DFT results

Crystal & Case & Theory & Remark & Result \\
\hline
aqueous cleavage of the Si-O bond of Si(CH3)3-OSi(OH)3 (a cluster model of a silylated oxide or low-k film) by water (helped by NH3) & microsolvated by 3 additional H2O, c(etchant) = 1 mol/L, direct path without an adduct & ωB97M-V/C-PCM//B3LYP-D4 & this method missed its lab check & complexation free energy at 25 °C (reactant complex minus separated reactants) 24.3 kJ/mol; Gibbs energy of the transition state relative to the separated reactants (Si-O forms, Si-O breaks and H transfer, 25 °C) 100.9 kJ/mol; Gibbs free energy of the product complex relative to the separated reactants at 25 °C 35.4 kJ/mol \\
the aqueous cleavage of the Si-H bond of Si(GeH3)2(SiH3)-H (a cluster model of SiGe) by F⁻ & 3 further explicit waters, etchant at 1 mol/L, associative path & ωB97M-V/C-PCM//B3LYP-D4 & this method missed its lab check & complexation free energy at 25 °C (reactant complex minus separated reactants) 46.7 kJ/mol; G(TS1) − G(separated reactants) for Si–F formation at 25 °C 48.0 kJ/mol; free energy ΔG of the reaction intermediate referenced to infinitely separated reactants (adduct, 25 °C) 41.7 kJ/mol; ΔG(TS2, Si–H cleavage + H transfer) vs. separated reactants at 25 °C 128.6 kJ/mol; Gibbs free energy of the product complex relative to the separated reactants at 25 °C -18.6 kJ/mol \\
aqueous cleavage of the Hf-O bond of Hf(OH)3-OTi(OH)3 (a cluster model of doped or mixed HfO2) by HF & 3 additional explicit water molecules, 1 M etchant, pathway in which the metal first binds the incoming group & ωB97M-V/C-PCM//B3LYP-D4 & this method missed its lab check; includes the metal's uptake of water; the metal may hold too few waters; forms with a further bridge, which can be much lower, were left out & complexation free energy at 25 °C (reactant complex minus separated reactants) -78.1 kJ/mol; G(TS1) − G(separated reactants) for Hf–F formation at 25 °C -44.4 kJ/mol; G_rel of the 1st intermediate (intact bond, new metal-bound group other than H2O, T = 25 °C, referenced to separated reactants) -124.4 kJ/mol; TS2 free energy referenced to the free reactants (H-transfer step, T = 25 °C) -63.8 kJ/mol; Gibbs free energy of the second intermediate (bond intact, new non-water ligand on the metal) relative to the separated reactants at 25 °C -89.6 kJ/mol; free energy of the third transition state (Hf-O bond breaking) with respect to the isolated reactants at 25 °C -38.5 kJ/mol \\
the aqueous oxidation of the Ge-Si bond of GeH(SiH3)(OH)-SiH3 (a cluster model of SiGe) by HO2⁻ & 3 further explicit waters, etchant at 1 mol/L, multistep oxidation & PBE0-D3(BJ)/SMD//B3LYP-D4 & this method missed its lab check & complexation free energy at 25 °C (reactant complex minus separated reactants) 19.8 kJ/mol; Gibbs energy change on forming the intermediate (bond not yet broken) from the isolated reactants at 25 °C 8.2 kJ/mol; Gibbs energy of the second transition state relative to the separated reactants (Ge-O forms, Ge-Si breaks and O-O breaks, 25 °C) 28.6 kJ/mol; Gibbs free energy of the product complex relative to the separated reactants at 25 °C -433.1 kJ/mol \\
Si–N bond cleavage in Si(NH2)2(OH)-N(SiH3)2 (silicon nitride cluster model) via acid hydrolysis with aqueous H3O⁺ & associative attack at 1 molar etchant, with 3 more water molecules included explicitly & ωB97M-V/SMD//B3LYP-D4 & this method missed its lab check & complexation free energy at 25 °C (reactant complex minus separated reactants) -10.9 kJ/mol; G(TS1) − G(separated reactants) for Si–O formation at 25 °C 5.9 kJ/mol; ΔG of the first intermediate (adduct) vs. separated reactants at 25 °C -10.5 kJ/mol; ΔG(TS2, 3 H transfers) vs. separated reactants at 25 °C 15.8 kJ/mol; free energy of intermediate 2 (an adduct) with respect to the isolated reactants at 25 °C -63.0 kJ/mol; ΔG‡ for Si-O bond formation via TS3 measured from the separated reactants at 25 °C -29.4 kJ/mol \\
cleavage of the Si–O bond in Si(CH3)2(OH)-OSiH3, a molecular model of low-k organosilicate glass, by the HF2⁻ ion in water & associative attack at 1 molar etchant, with 3 more water molecules included explicitly & PBE0-D3(BJ)/SMD//B3LYP-D4 & this method missed its lab check & complexation free energy at 25 °C (reactant complex minus separated reactants) 17.9 kJ/mol; G(TS1) − G(separated reactants) for Si–F formation at 25 °C 74.8 kJ/mol; free energy ΔG of the reaction intermediate referenced to infinitely separated reactants (adduct, 25 °C) 68.2 kJ/mol; free-energy change from the separated reactants to the second transition state (Si–O bond scission accompanied by hydrogen transfer) at 25 °C 68.1 kJ/mol; Gibbs free energy of the product complex relative to the separated reactants at 25 °C 19.3 kJ/mol \\
aqueous cleavage of the Si-O bond of Si(OH)3-OAl(OH)3⁻ (a cluster model of a silicate of Al) by acid hydrolysis with H3O⁺ & associative attack at 1 molar etchant, with 3 more water molecules included explicitly & ωB97M-V/SMD//B3LYP-D4 & this method missed its lab check; includes the metal's uptake of water; the metal may hold too few waters; forms with a further bridge, which can be much lower, were left out & complexation free energy at 25 °C (reactant complex minus separated reactants) -22.1 kJ/mol; ΔG of the first intermediate (adduct) vs. separated reactants at 25 °C 45.7 kJ/mol; ΔG(TS2, 2 H transfers) vs. separated reactants at 25 °C 63.6 kJ/mol; free energy of intermediate 2 (an adduct) with respect to the isolated reactants at 25 °C 50.5 kJ/mol; Gibbs free energy of the product complex relative to the separated reactants at 25 °C 5.9 kJ/mol \\
Ge-H bond oxidation by H2O2 in water (SiGe cluster model GeH(SiH3)(OH)-H) & one-step oxidation pathway at c_etchant = 1 M, model with 3 additional explicit H₂O & ωB97M-V/SMD//B3LYP-D4 & this method missed its lab check & complexation free energy at 25 °C (reactant complex minus separated reactants) 23.9 kJ/mol; Gibbs free energy of the product complex relative to the separated reactants at 25 °C -361.5 kJ/mol \\
the aqueous cleavage of the Si-O bond of Si(C2H5)(OH)2-OSiH3 (a cluster model of a low-k film or a silane's monolayer) by H3PO4 & 3 further explicit waters, etchant at 1 mol/L, associative path & ωB97M-V/C-PCM//B3LYP-D4 & this method missed its lab check & complexation free energy at 25 °C (reactant complex minus separated reactants) 15.6 kJ/mol; relative Gibbs energy of TS1 (Si-O bond forming and H transfer, 25 °C, separated reactants taken as zero) 78.0 kJ/mol; free energy ΔG of the reaction intermediate referenced to infinitely separated reactants (adduct, 25 °C) 55.7 kJ/mol; G_rel of the second TS (Si–O bond rupture with 3 H transfers, 25 °C, isolated reactants = 0) 85.5 kJ/mol; Gibbs free energy of the product complex relative to the separated reactants at 25 °C 39.1 kJ/mol \\
HF2⁻-mediated Y–O bond cleavage in the Y(OH)2(H2O)-OSi(OH)3 cluster model of yttrium silicate in aqueous solution & 3 additional explicit water molecules, 1 M etchant, pathway in which the metal first binds the incoming group & r2SCAN-D4/SMD//B3LYP-D4 & this method missed its lab check; includes the metal's uptake of water; the metal may hold too few waters; forms with a further bridge, which can be much lower, were left out & complexation free energy at 25 °C (reactant complex minus separated reactants) -74.3 kJ/mol; G(TS1) − G(separated reactants) for Y–F formation at 25 °C -69.8 kJ/mol; G_rel of the 1st intermediate (intact bond, new metal-bound group other than H2O, T = 25 °C, referenced to separated reactants) -99.3 kJ/mol; ΔG‡(TS2) with respect to the separated reactants for Y–F bond formation at 25 °C -77.3 kJ/mol; Gibbs free energy of the second intermediate (bond intact, new non-water ligand on the metal) relative to the separated reactants at 25 °C -114.7 kJ/mol; G(TS3, 2 H transfers) − ΣG(isolated reactants) at 25 °C -103.7 kJ/mol \\
aqueous cleavage of the Ge-O bond of Ge(OH)2F-OSiH3 (a cluster model of SiGe's oxide) by H2O2 (keeping its O-O bond) & associative attack at 1 molar etchant, with 3 more water molecules included explicitly & ωB97M-V/SMD//B3LYP-D4 & this method missed its lab check & complexation free energy at 25 °C (reactant complex minus separated reactants) 22.0 kJ/mol; relative Gibbs energy of TS1 (Ge-O bond forming and H transfer, 25 °C, separated reactants taken as zero) 33.3 kJ/mol; ΔG of the first intermediate (adduct) vs. separated reactants at 25 °C 25.8 kJ/mol; TS2 free energy referenced to the free reactants (H-transfer step, T = 25 °C) 40.2 kJ/mol; free energy of intermediate 2 (an adduct) with respect to the isolated reactants at 25 °C 38.8 kJ/mol; free energy of the third transition state (Ge-O bond breaking) with respect to the isolated reactants at 25 °C 51.8 kJ/mol \\
wet-etch step in which aqueous HF2⁻ breaks the Si-H bond of the silicon model cluster SiH2(SiH3)-H & associative attack at 1 molar etchant, with 3 more water molecules included explicitly & PBE0-D3(BJ)/SMD//B3LYP-D4 & this method missed its lab check & complexation free energy at 25 °C (reactant complex minus separated reactants) 29.9 kJ/mol; ΔG‡(TS1) relative to separated reactants (Si–F formation + 2 H transfers, 25 °C) 67.3 kJ/mol; free energy ΔG of the reaction intermediate referenced to infinitely separated reactants (adduct, 25 °C) 63.4 kJ/mol; ΔG(TS2, Si–H cleavage + H transfer) vs. separated reactants at 25 °C 72.0 kJ/mol; Gibbs free energy of the product complex relative to the separated reactants at 25 °C -35.0 kJ/mol \\
aqueous oxidation of the Si-Si bond of Si(SiH3)(CH3)(OH)-SiH3 (a cluster model of silicon with carbon) by H2O2 & stepwise oxidation mechanism, 3 additional explicit waters, etchant concentration 1 mol/L & LC-ωPBE-D3(BJ)/SMD//B3LYP-D4 & this method missed its lab check & complexation free energy at 25 °C (reactant complex minus separated reactants) 25.3 kJ/mol; ΔG‡(TS1) relative to separated reactants (Si–O formation + 2 H transfers, 25 °C) 107.7 kJ/mol; free energy ΔG of the reaction intermediate referenced to infinitely separated reactants (adduct, 25 °C) 107.4 kJ/mol; Gibbs energy at 25 °C of the 2nd TS (forming bond Si–O, breaking bonds Si–Si and O–O, 2 hydrogen transfers) minus that of the separated reactants 142.1 kJ/mol; Gibbs free energy of the product complex relative to the separated reactants at 25 °C -504.1 kJ/mol \\
cleavage of the In–O bond by H2SO4 in water for the In(OH)2(H2O)-OIn(OH)2(H2O) cluster model of In2O3 & explicit solvation by 3 extra waters, 1 molar etchant in preassociated form, bond from metal to entering group formed first & ωB97M-V/C-PCM//B3LYP-D4 & this method missed its lab check; includes the metal's uptake of water; the metal may hold too few waters; forms with a further bridge, which can be much lower, were left out & complexation free energy at 25 °C (reactant complex minus separated reactants) -134.5 kJ/mol; G(TS1) − G(separated reactants) for In–O formation at 25 °C -128.7 kJ/mol; G_rel of the 1st intermediate (intact bond, new metal-bound group other than H2O, T = 25 °C, referenced to separated reactants) -187.1 kJ/mol; ΔG(TS2, 2 H transfers) vs. separated reactants at 25 °C -131.3 kJ/mol; Gibbs free energy of the second intermediate (bond intact, new non-water ligand on the metal) relative to the separated reactants at 25 °C -131.9 kJ/mol; free energy of the third transition state (In-O bond breaking) with respect to the isolated reactants at 25 °C -112.1 kJ/mol \\
aqueous oxidation of the Si-H bond of SiH(SiH3)2-H (a cluster model of silicon) by H2O2 with H3O⁺ & +3 explicit H2O, [preassociated etchant] = 1 M, one-step oxidation & LC-ωPBE-D3(BJ)/SMD//B3LYP-D4 & this method missed its lab check & complexation free energy at 25 °C (reactant complex minus separated reactants) 16.9 kJ/mol; Gibbs energy barrier at 25 °C measured from the free reactants (Si-H and O-O bond scission, Si-O and H-O bond formation, transfer of 2 H) 164.5 kJ/mol; Gibbs free energy of the product complex relative to the separated reactants at 25 °C -393.7 kJ/mol \\
the aqueous cleavage of the Sn-O bond of Sn(OH)2F-OSn(OH)3 (a cluster model of SnO2) by water & 3 further explicit waters, in pure water, hydrolysis & LC-ωPBE-D3(BJ)/SMD//B3LYP-D4 & this method missed its lab check; includes the metal's uptake of water; the metal may hold too few waters; forms with a further bridge, which can be much lower, were left out & complexation free energy at 25 °C (reactant complex minus separated reactants) -106.7 kJ/mol; ΔG_TS relative to the free reactants for Sn–O bond scission at 25 °C -63.1 kJ/mol; Gibbs free energy of the product complex relative to the separated reactants at 25 °C -78.1 kJ/mol \\
wet chemical oxidation of the Si-Ge bond in SiGe (cluster model SiH(GeH3)(SiH3)-GeH3) by HO2⁻ in water & stepwise oxidation mechanism, 3 additional explicit waters, etchant concentration 1 mol/L & ωB97M-V/SMD//B3LYP-D4 & this method missed its lab check & complexation free energy at 25 °C (reactant complex minus separated reactants) 17.1 kJ/mol; G(TS1) − G(separated reactants) for Si–O formation at 25 °C 35.2 kJ/mol; free energy ΔG of the reaction intermediate referenced to infinitely separated reactants (adduct, 25 °C) 16.4 kJ/mol; relative free energy ΔG of transition state 2 (Ge–O formation with rupture of Si–Ge and O–O) at 25 °C with the separated reactants taken as zero 52.7 kJ/mol; Gibbs free energy of the product complex relative to the separated reactants at 25 °C -404.7 kJ/mol \\
aqueous cleavage of the Hf-O bond of Hf(OH)3-OAl(OH)2(H2O) (a cluster model of doped or mixed HfO2) by water & model with 3 extra explicit waters, bond hydrolysis in pure water & PBE0-D3(BJ)/SMD//B3LYP-D4 & this method missed its lab check; includes the metal's uptake of water; the metal may hold too few waters; forms with a further bridge, which can be much lower, were left out & complexation free energy at 25 °C (reactant complex minus separated reactants) -70.1 kJ/mol; ΔG_TS relative to the free reactants for Hf–O bond scission at 25 °C -15.8 kJ/mol; Gibbs free energy of the product complex relative to the separated reactants at 25 °C -63.4 kJ/mol \\
cleavage of the Ge–Sn bond by HF in water for the GeH2(OH)-SnH3 cluster model of GeSn & associative attack at 1 molar etchant, with 3 more water molecules included explicitly & r2SCAN-D4/SMD//B3LYP-D4 & this method missed its lab check & complexation free energy at 25 °C (reactant complex minus separated reactants) 13.0 kJ/mol; ΔG‡(TS1) relative to separated reactants (Ge–F formation + 4 H transfers, 25 °C) 53.3 kJ/mol; ΔG of the first intermediate (adduct) vs. separated reactants at 25 °C 12.6 kJ/mol; free-energy change from the separated reactants to the second transition state (Ge–Sn bond scission accompanied by hydrogen transfer) at 25 °C 95.6 kJ/mol; Gibbs free energy of the second intermediate (bond cleaved, new group on the central atom) relative to the separated reactants at 25 °C 86.0 kJ/mol; Gibbs free energy of TS3 (H transfer) relative to the separated reactants at 25 °C 100.8 kJ/mol \\
aqueous cleavage of the Si-O bond of Si(CH2NH2)(OH)2-OSiH3 (a cluster model of a low-k film or a silane's monolayer) by HF & associative attack at 1 molar etchant, with 3 more water molecules included explicitly & LC-ωPBE-D3(BJ)/SMD//B3LYP-D4 & this method missed its lab check & complexation free energy at 25 °C (reactant complex minus separated reactants) -53.6 kJ/mol; G(TS1) − G(separated reactants) for Si–F formation at 25 °C -24.3 kJ/mol; free energy ΔG of the reaction intermediate referenced to infinitely separated reactants (adduct, 25 °C) -41.8 kJ/mol; ΔG of TS2 vs. separated reactants (Si–O cleavage, 25 °C) 0.5 kJ/mol; Gibbs free energy of the product complex relative to the separated reactants at 25 °C -27.0 kJ/mol \\
aqueous cleavage of the Ti-N bond of Ti(NH2)3-NHTi(NH2)3 (a cluster model of a nitrogen-rich nitride of Ti) by acid hydrolysis with H3O⁺ & reactants plus 3 explicit H2O, etchant conc. 1 M, hydrolysis route & PBE0-D3(BJ)/SMD//B3LYP-D4 & this method missed its lab check; includes the metal's uptake of water; the metal may hold too few waters; forms with a further bridge, which can be much lower, were left out & complexation free energy at 25 °C (reactant complex minus separated reactants) -421.4 kJ/mol; ΔG_TS relative to the free reactants for Ti–N bond scission at 25 °C -377.8 kJ/mol; Gibbs free energy of the product complex relative to the separated reactants at 25 °C -418.4 kJ/mol \\
aqueous cleavage of the Si-P bond of SiH2(OH)-PH2 (a cluster model of phosphorus-doped silicon) by F⁻ & associative attack at 1 molar etchant, with 3 more water molecules included explicitly & DLPNO-CCSD(T)/CBS//B3LYP-D4 plus ωB97M-V/SMD solvation & this method missed its lab check & complexation free energy at 25 °C (reactant complex minus separated reactants) 24.0 kJ/mol; G(TS1) − G(separated reactants) for Si–F formation at 25 °C 44.6 kJ/mol; ΔG of the first intermediate (adduct) vs. separated reactants at 25 °C 31.9 kJ/mol; ΔG of TS2 vs. separated reactants (Si–P cleavage, 25 °C) 41.5 kJ/mol; Gibbs free energy of the second intermediate (bond cleaved, new group on the central atom) relative to the separated reactants at 25 °C 26.6 kJ/mol; Gibbs free energy of TS3 (H transfer) relative to the separated reactants at 25 °C 30.3 kJ/mol \\
cleavage of the Mo–O bond by HF in water for the MoO2(OH)-OMoO2OH cluster model of MoO3 & 3 additional explicit water molecules, 1 M etchant, pathway in which the metal first binds the incoming group & r2SCAN-D4/SMD//B3LYP-D4 & this method missed its lab check; includes the metal's uptake of water; the metal may hold too few waters; forms with a further bridge, which can be much lower, were left out & complexation free energy at 25 °C (reactant complex minus separated reactants) -1.9 kJ/mol; relative Gibbs energy of TS1 (Mo-F bond forming and H transfer, 25 °C, separated reactants taken as zero) 8.8 kJ/mol; Gibbs free energy of the intermediate (bond intact, new non-water ligand on the metal) relative to the separated reactants at 25 °C -29.3 kJ/mol; ΔG of TS2 vs. separated reactants (Mo–O cleavage, 25 °C) 16.4 kJ/mol; Gibbs free energy of the product complex relative to the separated reactants at 25 °C -0.7 kJ/mol \\
aqueous cleavage of the Si-N bond of Si(OH)2-NH in the ring Si(OH)2NH(SiH2NH) (a cluster model of silicon nitride) by water & associative route in pure H₂O, 3 explicit waters in addition to the reactants & DLPNO-CCSD(T)/CBS//B3LYP-D4 plus ωB97M-V/SMD solvation & this method missed its lab check & complexation free energy at 25 °C (reactant complex minus separated reactants) 16.1 kJ/mol; G(TS1) − G(separated reactants) for Si–O formation at 25 °C 50.4 kJ/mol; free energy ΔG of the reaction intermediate referenced to infinitely separated reactants (adduct, 25 °C) 40.0 kJ/mol; Gibbs free energy of the product complex relative to the separated reactants at 25 °C -92.6 kJ/mol \\
aqueous cleavage of the Si-O bond of Si(OH)-O at a corner of the cage Si4O6, whose other corners bear H (a cluster model of SiO2) by HF with H3O⁺ & associative route in 1 M pre-associated etchant with 3 extra explicit solvent waters & PBE0-D3(BJ)/SMD//B3LYP-D4 & this method missed its lab check & complexation free energy at 25 °C (reactant complex minus separated reactants) 29.6 kJ/mol; relative Gibbs energy of TS1 (Si-F bond forming and H transfer, 25 °C, separated reactants taken as zero) 50.0 kJ/mol; free energy ΔG of the reaction intermediate referenced to infinitely separated reactants (adduct, 25 °C) 42.4 kJ/mol; free-energy change from the separated reactants to the second transition state (Si–O bond scission accompanied by hydrogen transfer) at 25 °C 41.9 kJ/mol; Gibbs free energy of the product complex relative to the separated reactants at 25 °C -60.8 kJ/mol \\
the aqueous cleavage of the Sn-O bond of Sn(OH)3-OSn(OH)3 (a cluster model of SnO2) by H2SO4 & 3 further explicit waters, etchant at 1 mol/L, its parts already together, a path on which the metal first binds the new group & LC-ωPBE-D3(BJ)/SMD//B3LYP-D4 & this method missed its lab check; includes the metal's uptake of water; the metal may hold too few waters; forms with a further bridge, which can be much lower, were left out & complexation free energy at 25 °C (reactant complex minus separated reactants) -100.3 kJ/mol; G(TS1) − G(separated reactants) for Sn–O formation at 25 °C -81.3 kJ/mol; G_rel of the 1st intermediate (intact bond, new metal-bound group other than H2O, T = 25 °C, referenced to separated reactants) -137.9 kJ/mol; Gibbs free energy of the second intermediate (bond intact, new non-water ligand on the metal) relative to the separated reactants at 25 °C -86.7 kJ/mol; free energy of the third transition state (Sn-O bond breaking) with respect to the isolated reactants at 25 °C -84.4 kJ/mol; Gibbs free energy of the product complex relative to the separated reactants at 25 °C -90.4 kJ/mol \\
aqueous cleavage of the Zn-O bond of Zn(OH)(H2O)2-OSn(OH)3 (a cluster model of an oxide of In, Ga, Zn or Sn, such as IGZO or ITO) by acid hydrolysis with H3O⁺ & reactants plus 3 explicit H2O, etchant conc. 1 M, hydrolysis route & ωB97M-V/SMD//B3LYP-D4 & this method missed its lab check; a structure keeps a stray imaginary mode; includes the metal's uptake of water; the metal may hold too few waters; forms with a further bridge, which can be much lower, were left out & complexation free energy at 25 °C (reactant complex minus separated reactants) -130.0 kJ/mol \\
Si–N bond cleavage in Si(NH2)2(OH)-NHSiH3 (silicon nitride cluster model) via acid hydrolysis with aqueous H3O⁺ & associative attack at 1 molar etchant, with 3 more water molecules included explicitly & ωB97M-V/SMD//B3LYP-D4 & this method missed its lab check & complexation free energy at 25 °C (reactant complex minus separated reactants) -17.6 kJ/mol; G(TS1) − G(separated reactants) for Si–O formation at 25 °C 0.7 kJ/mol; ΔG of the first intermediate (adduct) vs. separated reactants at 25 °C -18.0 kJ/mol; ΔG(TS2, 3 H transfers) vs. separated reactants at 25 °C 1.2 kJ/mol; free energy of intermediate 2 (an adduct) with respect to the isolated reactants at 25 °C -64.4 kJ/mol; ΔG‡ for Si-O bond formation via TS3 measured from the separated reactants at 25 °C -18.1 kJ/mol \\
cleavage of the Ga–As bond by aqueous OH⁻ in the GaCl2(H2O)-AsH2 cluster model of GaAs & reactants plus 3 explicit H2O, etchant conc. 1 M, hydrolysis route & PBE0-D3(BJ)/SMD//B3LYP-D4 & this method missed its lab check; includes the metal's uptake of water; the metal may hold too few waters & complexation free energy at 25 °C (reactant complex minus separated reactants) -61.2 kJ/mol; Gibbs energy of the first transition state relative to the separated reactants (Ga-As breaks, 25 °C) 49.2 kJ/mol; Gibbs energy of the intermediate relative to the separated reactants (with the bond broken and no new group other than water on the metal, 25 °C) 20.6 kJ/mol; Gibbs free energy of the product complex relative to the separated reactants at 25 °C -48.2 kJ/mol \\
rupture of the silicon–carbon bond of the low-k organosilicate model compound SiF3-CH3 by HF in an aqueous medium & associative attack at 1 molar etchant, with 3 more water molecules included explicitly & DLPNO-CCSD(T)/CBS//B3LYP-D4 plus ωB97M-V/SMD solvation & this method missed its lab check & complexation free energy at 25 °C (reactant complex minus separated reactants) 33.2 kJ/mol; ΔG‡(TS1) relative to separated reactants (Si–F formation + 2 H transfers, 25 °C) 53.7 kJ/mol; free energy ΔG of the reaction intermediate referenced to infinitely separated reactants (adduct, 25 °C) 33.2 kJ/mol; Gibbs energy of the second transition state relative to the separated reactants (Si-O forms, Si-C breaks and 2 H transfers, 25 °C) 150.3 kJ/mol; Gibbs free energy of the product complex relative to the separated reactants at 25 °C -64.1 kJ/mol \\
Ti-N bond breaking by aqueous HF etchant on surface-oxidized Ti nitride (surface cluster model Ti(OH)3-NHTi(OH)3) & 3 additional explicit water molecules, 1 M etchant, pathway in which the metal first binds the incoming group & LC-ωPBE-D3(BJ)/SMD//B3LYP-D4 & this method missed its lab check; includes the metal's uptake of water; the metal may hold too few waters; forms with a further bridge, which can be much lower, were left out & complexation free energy at 25 °C (reactant complex minus separated reactants) -29.0 kJ/mol; G(TS1) − G(separated reactants) for Ti–F formation at 25 °C -18.3 kJ/mol; Gibbs free energy of the intermediate (bond intact, new non-water ligand on the metal) relative to the separated reactants at 25 °C -46.5 kJ/mol; ΔG of TS2 vs. separated reactants (Ti–N cleavage, 25 °C) -22.0 kJ/mol; Gibbs free energy of the product complex relative to the separated reactants at 25 °C -101.0 kJ/mol \\
GeH(GeH3)2–H + HF reaction in water (Ge–H cleavage, germanium cluster model) & no further explicit waters, etchant at 1 mol/L, direct path with no adduct & r2SCAN-D4/SMD//B3LYP-D4 & this method missed its lab check & complexation free energy at 25 °C (reactant complex minus separated reactants) 21.1 kJ/mol; G(TS) − ΣG(isolated reactants) at 25 °C for Ge–F formation and Ge–H scission with H transfer 162.4 kJ/mol; Gibbs free energy of the product complex relative to the separated reactants at 25 °C -18.3 kJ/mol \\